DFT results

DFT-LDA gives TaIrCo4 (F-43m) a density of states within about 0.2 eV of the Fermi level of 1.766 states/eV per atom, a spin polarisation near the Fermi level of -54.14 % and a largest spin moment on one atom of 1.189 μB.
HSE06 hybrid DFT predicts that C11b Cr2Al (I4/mmm) has a density of states within about 0.2 eV of the Fermi level of 0.456 states/eV per atom and a mean Fermi velocity of 5.011 10⁵ m/s.
r2SCAN meta-GGA gives Rh6Al2B (Fm-3m) a density of states within about 0.2 eV of the Fermi level of 0.679 states/eV per atom.
DFT (PBEsol) gives RhPdZnGa (F-43m) a density of states within about 0.2 eV of the Fermi level of 0.462 states/eV per atom, a mean Fermi velocity of 5.105 10⁵ m/s, a Drude plasma energy (mean over directions) of 5.784 eV and a resistivity times mean free path, ρλ (mean over directions) of 10.97 10⁻¹⁶ Ω m².
r2SCAN-L predicts that Zr4Si2CN (P-3m1) (fixed Ti4Si2CN cell) has a density of states within about 0.2 eV of the Fermi level of 0.310 states/eV per atom.
r2SCAN meta-GGA predicts that IrPd2NiGe2 (P-4m2) has a density of states within about 0.2 eV of the Fermi level of 0.338 states/eV per atom, a Drude plasma energy (mean over directions) of 4.079 eV, a Drude plasma energy (in the basal plane) of 4.327 eV, a Drude plasma energy (along c) of 3.530 eV, a resistivity times mean free path, ρλ (mean over directions) of 16.05 10⁻¹⁶ Ω m² and a resistivity times mean free path, ρλ (in the basal plane) of 14.32 10⁻¹⁶ Ω m².
sX-LDA predicts that Mg3Sc2Au2Zn (P-4m2) has a density of states within about 0.2 eV of the Fermi level of 0.468 states/eV per atom.
rev-vdW-DF2 predicts that Ti4CuInN2 (P-6m2) has a density of states within about 0.2 eV of the Fermi level of 0.654 states/eV per atom.